DFT results

At the r2SCAN level, the (110) surface of Rb2NbF2Br4 in C2/m (11.9 Å film) (remark: doubtful: a missing or small moment may come from starting with too little spin, or none) shows a density of states within about 0.2 eV of the Fermi level of 0.550 states/eV per atom.
According to r2SCAN, a Ni4Cu(110) slab in I4/m (film 3.9 angstroms in thickness) has a density of states within about 0.2 eV of the Fermi level of 1.095 states/eV per atom, a spin polarisation near the Fermi level of -71.71 % and a largest spin moment on one atom of 0.904 μB.